Relaxed structures from a DFT study of a free-standing (0001) film of 10 cation layers cut from wurtzite (P63mc) GaN; 2×2 cell, with 3 × (OH⁻ added on the positive face and H⁺ added on the negative face) per 35 Å² cell

They can include metastable forms, forms that only their symmetry keeps from distorting, and reference structures, such as a clean host or a free molecule. Many lattices were held, and may come from another functional. Learned potentials proposed many of the starting structures, and made any amorphous part.

A film (40 Ga, 6 H, 40 N and 3 O atoms), relaxed in r2SCAN+rVV10:
89
Lattice="6.3693 0 0 3.1847 5.516 0 0 0 41.4" pbc="T T F"
H 3.186 1.855 7.012
H 4.764 4.588 7.012
H 7.977 4.588 7.012
N 3.186 1.836 8.032
N 6.371 1.839 7.969
N 4.781 4.598 8.032
N 7.961 4.598 8.032
Ga 1.527 0.958 8.615
Ga 4.845 0.958 8.615
Ga 6.371 3.6 8.615
Ga 3.186 3.677 8.658
N 1.6 0.916 10.573
N 4.772 0.916 10.573
N 3.186 3.678 10.577
N 6.371 3.685 10.573
Ga 3.186 1.83 11.228
Ga 6.371 1.839 11.212
Ga 4.787 4.602 11.228
Ga 7.955 4.602 11.228
N 3.187 1.841 13.171
N 6.371 1.84 13.164
N 4.778 4.598 13.171
N 7.964 4.598 13.171
Ga 1.592 0.922 13.815
Ga 4.78 0.922 13.816
Ga 3.186 3.679 13.818
Ga 6.371 3.677 13.816
N 1.592 0.921 15.762
N 4.777 0.921 15.762
N 3.185 3.679 15.764
N 6.369 3.678 15.762
Ga 3.184 1.84 16.41
Ga 6.369 1.84 16.41
Ga 4.777 4.598 16.409
Ga 7.961 4.598 16.41
N 3.182 1.84 18.357
N 6.368 1.84 18.357
N 4.775 4.598 18.356
N 7.959 4.598 18.357
Ga 1.59 0.92 19.005
Ga 4.775 0.921 19.004
Ga 3.183 3.679 19.004
Ga 6.367 3.678 19.005
N 4.773 0.921 20.95
N 1.588 0.919 20.951
N 3.182 3.679 20.951
N 6.365 3.678 20.951
Ga 3.18 1.84 21.596
Ga 6.365 1.839 21.598
Ga 4.773 4.597 21.602
Ga 7.957 4.598 21.595
N 3.178 1.842 23.541
N 6.363 1.839 23.544
N 7.955 4.599 23.539
N 4.772 4.598 23.55
Ga 1.588 0.924 24.194
Ga 4.768 0.921 24.185
Ga 3.174 3.68 24.189
Ga 6.369 3.677 24.193
N 1.59 0.928 26.141
N 4.762 0.922 26.127
N 3.167 3.684 26.134
N 6.374 3.675 26.14
Ga 6.349 1.829 26.779
Ga 3.187 1.851 26.797
Ga 4.77 4.593 26.75
Ga 7.956 4.615 26.801
N 6.336 1.813 28.723
N 3.189 1.869 28.744
N 4.779 4.584 28.68
N 7.951 4.631 28.763
Ga 1.588 0.907 29.292
Ga 6.366 3.657 29.288
Ga 3.186 3.722 29.393
Ga 4.75 0.941 29.508
N 1.619 0.851 31.184
O 6.33 3.578 31.173
N 3.226 3.797 31.332
N 4.709 0.992 31.51
Ga 3.005 1.981 31.888
Ga 4.855 4.626 31.947
Ga 6.51 1.708 32.1
Ga 7.979 4.577 32.362
O 1.546 2.671 33.123
O 6.254 0.069 33.433
N 6.146 4.815 33.456
H 2.761 0.126 34.018
H 6.199 4.031 34.103
H 6.331 0.135 34.388

A film (40 Ga, 6 H, 40 N and 3 O atoms), relaxed in r2SCAN+rVV10:
89
Lattice="6.3693 0 0 3.1847 5.516 0 0 0 41.2" pbc="T T F"
H 3.178 1.866 6.991
H 4.755 4.597 6.991
H 7.971 4.597 6.991
N 6.363 1.847 7.949
N 3.179 1.845 8.011
N 4.773 4.607 8.011
N 7.954 4.607 8.011
Ga 1.52 0.966 8.594
Ga 4.837 0.966 8.594
Ga 6.363 3.609 8.594
Ga 3.179 3.686 8.64
N 1.593 0.924 10.552
N 4.765 0.924 10.553
N 3.179 3.685 10.558
N 6.364 3.693 10.552
Ga 3.18 1.837 11.209
Ga 6.364 1.847 11.191
Ga 4.78 4.61 11.209
Ga 7.948 4.61 11.209
N 6.365 1.847 13.144
N 3.18 1.847 13.152
N 4.772 4.604 13.152
N 7.958 4.604 13.152
Ga 1.586 0.928 13.796
Ga 4.774 0.928 13.796
Ga 3.18 3.685 13.798
Ga 6.365 3.683 13.796
N 1.587 0.927 15.742
N 4.773 0.927 15.742
N 3.18 3.685 15.743
N 6.365 3.684 15.742
Ga 3.18 1.846 16.389
Ga 6.365 1.846 16.39
Ga 4.773 4.604 16.389
Ga 7.957 4.604 16.388
N 3.179 1.846 18.335
N 6.364 1.846 18.336
N 4.771 4.604 18.335
N 7.956 4.604 18.335
Ga 1.587 0.927 18.982
Ga 4.771 0.926 18.982
Ga 3.179 3.685 18.983
Ga 6.364 3.685 18.982
N 1.587 0.927 20.928
N 4.771 0.925 20.928
N 3.178 3.684 20.929
N 6.364 3.686 20.929
Ga 3.18 1.845 21.576
Ga 6.363 1.846 21.571
Ga 4.771 4.604 21.574
Ga 7.956 4.604 21.58
N 3.18 1.845 23.523
N 6.363 1.847 23.514
N 4.77 4.605 23.519
N 7.955 4.604 23.529
Ga 1.583 0.928 24.163
Ga 4.776 0.932 24.172
Ga 3.183 3.683 24.171
Ga 6.358 3.681 24.166
N 1.578 0.933 26.106
N 4.781 0.936 26.121
N 3.186 3.681 26.118
N 6.35 3.679 26.111
Ga 7.946 4.599 26.723
Ga 3.169 1.834 26.759
Ga 6.376 1.852 26.795
Ga 4.774 4.622 26.772
N 7.936 4.592 28.648
N 3.167 1.818 28.7
N 4.771 4.64 28.717
N 6.382 1.858 28.774
Ga 4.776 0.898 29.265
Ga 3.166 3.685 29.255
Ga 6.354 3.72 29.372
Ga 1.594 0.932 29.505
O 4.731 0.773 31.148
N 3.139 3.643 31.121
O 6.362 3.888 31.25
N 1.674 0.941 31.509
Ga 3.353 1.891 31.867
Ga 4.558 4.527 32.12
Ga 8.082 4.502 32.077
Ga 6.446 1.707 32.582
N 4.722 2.665 33.098
O 9.422 5.429 33.215
N 7.536 3.165 33.546
H 4.605 2.625 34.111
H 1.999 2.944 34.091
H 6.907 3.615 34.209
